First-principles data

| Crystal | System | Theory | Remark | Result |
|---|---|---|---|---|
| amorphous In-Ga-Zn oxide (In:Ga:Zn = 3:1:1) | In atom (bonded to 5 O; 3.88 Å from the defect) at an O vacancy with one H 2.9 Å away (charge -1; as H on metal; the missing O was bonded to 2 In, 1 Ga and 1 Zn; the metals nearest to the vacant site are Ga at 1.4 Å, In at 2.0 Å, In at 2.2 Å, Zn at 2.4 Å and Ga at 3.2 Å) | LAK on r²SCAN geometries | such values missed their lab check, which had only other elements; a learned potential made the glass; the structure isn't a minimum in HSE06; it may ionize in a larger cell; metals trap two of the electrons, and in HSE06 such forms are almost never as stable as charge +1 | ¹¹⁵In nuclear quadrupole coupling constant (C_Q) 305 MHz |
| indium gallium oxide (amorphous, 3 In per 1 Ga) | In atom (bonded to 5 O; to 4 O without the defect; 3.62 Å from the defect) at interstitial H (charge -1; as H on metal; nearest metals Ga at 1.6 Å, In at 2.3 Å, In at 3.0 Å, Ga at 3.4 Å and In at 3.5 Å) | HSE06 on r²SCAN geometries | such values missed their lab check, which had only other elements; a learned potential made the glass; usually not the lowest form at this charge; includes a lasting rearrangement of the glass | ¹¹⁵In nuclear quadrupole coupling constant (C_Q) -263 MHz |
| amorphous In-Ga oxide (In:Ga = 1:2) | In atom (bonded to 5 O at 2.07 to 2.33 Å), defect-free, quenched sample 3 | r²SCAN with semicore states | such values missed their lab check, which had only other elements; a learned potential made the glass | ¹¹⁵In nuclear quadrupole coupling constant (C_Q) 299 MHz |
| indium zinc oxide (amorphous, 2 In per 1 Zn) | In atom (bonded to 5 O at 2.07 to 2.18 Å), quenched sample no. 3, free of defects | r²SCAN with semicore states | such values missed their lab check, which had only other elements; a learned potential made the glass; the sign means little, as η is near 1 | ¹¹⁵In nuclear quadrupole coupling constant (C_Q) 261 MHz |
| amorphous 3:2:1 indium-gallium-zinc oxide | In atom (bonded to 6 O; 3.49 Å from the defect) at an O vacancy (charge 0; the missing O was bonded to 1 In, 1 Ga and 2 Zn; nearest metals Ga at 1.7 Å, Zn at 2.0 Å, In at 2.4 Å, Zn at 2.5 Å and Ga at 3.2 Å) | r2SCAN | such values missed their lab check, which had only other elements; a learned potential made the glass | ¹¹⁵In nuclear quadrupole coupling constant (C_Q) 100 MHz; EFG asymmetry parameter η 0.47 |
| indium zinc oxide (amorphous, 1 In per 1 Zn) | In atom (bonded to 5 O; 2.67 Å from the defect) at interstitial H (charge -1; as H on metal; nearest metals In at 1.8 Å, In at 2.7 Å, Zn at 2.9 Å, In at 2.9 Å and Zn at 3.5 Å) | HSE06 on r²SCAN geometries | such values missed their lab check, which had only other elements; a learned potential made the glass; the structure isn't a minimum in HSE06; usually not the lowest form at this charge | ¹¹⁵In nuclear quadrupole coupling constant (C_Q) -237 MHz |
| a-InGaZnO4 at a low density of 4.75 g/cm³ | In atom (bonded to 6 O; 3.16 Å from the defect) at an O vacancy (charge +2; the missing O was bonded to 2 In and 1 Ga; nearest metals Ga at 2.1 Å, In at 2.3 Å, In at 3.2 Å, In at 3.2 Å and Zn at 4.0 Å) | HSE06 on r²SCAN geometries | such values missed their lab check, which had only other elements; a learned potential made the glass; includes a lasting rearrangement of the glass | ¹¹⁵In nuclear quadrupole coupling constant (C_Q) -298 MHz |
| amorphous In-Ga-Zn oxide (In:Ga:Zn = 4:1:1) | In atom (bonded to 6 O; 2.89 Å from the defect) at interstitial H (charge -1; as H on metal; nearest metals In at 1.9 Å, In at 2.0 Å, In at 2.7 Å, In at 2.9 Å and In at 3.5 Å) | r2SCAN | such values missed their lab check, which had only other elements; a learned potential made the glass; usually not the lowest form at this charge | ¹¹⁵In nuclear quadrupole coupling constant (C_Q) -215 MHz; EFG asymmetry parameter η 0.79 |